compound & system & theory & remark & Bader charge of the reacting N atom at the transition state [e] \\
\hline
amorphous HfO2 with 6.7 × 10¹⁴ F atoms/cm² & reaction [C6H7N]* + HfCl4 → [C6H7N]·HfCl4 at a full inhibitor layer of aniline (bound by aniline → aniline*; 3.3 per nm²), 1.19 nm² cell & r²SCAN+rVV10 & an unconfirmed saddle; one patch of a glass that a learned potential made; the slab has a lower form & -1.22 \\